With LDA, we obtain for a 4-layer WS$_{2}$ van der Waals homostructure in AbA-CaC-AcA-CaC registry (stacking notation starts at the bottom, capitals mark anions) (remark: not checked against measurements; the LDA lacks long-range dispersion) an interlayer binding energy E$_{b}$ per interface of 12.48 meV/Å².